crystal & space group & system & method & remark & result \\
\hline
rhombohedral scandium(III) telluride & R-3c, rhombohedral & - & r2SCAN+rVV10 & doubtful & electron effective mass m* 0.73 m0 \\
tetragonal Fe2Ni3Cu & P4/mmm, tetragonal & biaxially strained by +1.5% in the (110) plane, cell otherwise fixed & PBEsol & - & electronic DOS in a window of about ±0.2 eV centered on the Fermi energy 0.756 states/eV per atom; spin polarization near the Fermi level -44.87 %; maximum spin magnetic moment on a single atom 2.573 μ_B; energy relative to the unstrained structure 6.243 meV per atom; ⟨σ∥⟩ (tension positive) 6.078 GPa \\
trigonal Zr2MoSiC4 & P3m1, trigonal & - & PBEsol & - & enthalpy of formation 0.1 eV/atom \\
monoclinic Ba2Bi2O5 & P21/c, monoclinic & under an applied pressure of 4.5 GPa & r²SCAN & - & first-shell O bond distance (max.) 2.253 Å; (V − V0)/V0 -7.423 % \\